First-principles data

Formula  Space group  System  Theory  E_vac − EF [eV]
CaRuGa2  Pnma, orthorhombic  (100) face, 3.7 Å slab  r2SCAN  3.88